DFT results

Task: estimate the r2SCAN result for Ba2Mg3AgSn4 in P-4m2.
Answer: electrons per atom (filled shells, Ba 5p) 6.0, band centre from the Fermi level (filled shells, Ba 5p) -13.77 eV, electrons per atom (filled shells, Ag 4d) 9.8, band centre from the Fermi level (filled shells, Ag 4d) -4.51 eV, electrons per atom (filled shells, Sn 5s) 1.7 and band centre from the Fermi level (filled shells, Sn 5s) -7.08 eV

Task: estimate the r2SCAN+rVV10 result for NiTiTe2 in Pmna.
Answer: states at the Fermi level per eV per atom of its element (Ni 3d) 0.17, states at the Fermi level per eV per atom of its element (Ti 3d) 0.44, states at the Fermi level per eV per atom of its element (Te 5s) 0.006 and states at the Fermi level per eV per atom of its element (Te 5p) 0.13

Task: estimate the r2SCAN+rVV10 result for SrCaAg2Bi2 in P3m1.
Answer: mean Bader basin volume (Sr) 20.3 Å³, mean Bader basin volume (Ca) 15.0 Å³, mean Bader basin volume (Ag) 25.9 Å³ and mean Bader basin volume (Bi) 38.9 Å³

Task: estimate the r2SCAN shifted to the HSE06 gap result for NaPb2IO6 in P21/c.
Answer: refractive index at long wavelengths 2.11, electronic permittivity 4.44, refractive index at 589 nm 2.17, birefringence at long wavelengths 0.034, birefringence at 589 nm 0.036 and Abbe number 26

Task: estimate the r2SCAN result for Ba3Pt2Sn7 in Cmmm.
Answer: states at the Fermi level per eV per atom of its element (Ba 5d) 0.46, states at the Fermi level per eV per atom of its element (Pt 5d) 0.30, states at the Fermi level per eV per atom of its element (Sn 5s) 0.070 and states at the Fermi level per eV per atom of its element (Sn 5p) 0.52

Q: What does r2SCAN give for FeSbSe in P2_1/c?
A: The electron effective mass is 3.20 electron masses.

Task: estimate the r2SCAN result for Tb2Mg in I4/mmm.
Answer: wavelength (dip in reflectance) 700 nm and reflectance (dip in reflectance) 52 %

Q: What does r2SCAN give for MnCrVS4 in Cm?
A: The elastic constant (C44) is 51.5 GPa, the elastic constant (C55) is 48.9 GPa, the elastic constant (C66) is 53.1 GPa, the elastic constant (C15) is -6.5 GPa, the elastic constant (C25) is -2.5 GPa and the elastic constant (C35) is 7.7 GPa.